{"formula": "HfO2 (amorphous, 6.7 surface OH per nm²)", "case": "surface Hf atom (bonded to 6 O, and to O of the adsorbate; 3.1 Å below the adsorbate-free surface's top heavy atom; one of 2 alike) beside adsorbed atomic O, coverage 0.84 × 10¹⁴ cm⁻²", "xc": "PBEsol ΔSCF on r²SCAN+rVV10 geometries", "remark": "its lab check passed, but had no case like this; one small patch, and a learned potential made the glass; its calibration, in a metal, may not carry over; a bond of the surface opens; less sure for a transition metal in a compound", "Hf 4f7/2 XPS binding energy referred to the vacuum level of the surface before adsorption and calibrated to a single measured peak [eV]": 20.39}
{"formula": "(101) surface of α-cristobalite SiO2 with a single-silanol density of 4.9 nm⁻²", "case": "Hf atom (in C7H10HfN; bonded to N and 6 C, and to 2 O of the surface) of the adsorbed product of the step O-Hf(C5H5)(NMe2)2* → O-Hf(C5H5)(NMeCH2)* + HNMe2 (earlier: HfCp(NMe2)3 binds at O-H and loses NMe2 as HNMe2), coverage 0.61 × 10¹⁴ cm⁻²", "xc": "HSE06 ΔSCF on r²SCAN+rVV10 geometries", "remark": "its lab check passed, but had no case like this; its calibration, in a metal, may not carry over; the product may have lower forms; less sure for a transition metal in a compound", "Hf 4f7/2 XPS binding energy referred to the vacuum level of the surface before adsorption and calibrated to a single measured peak [eV]": 20.97}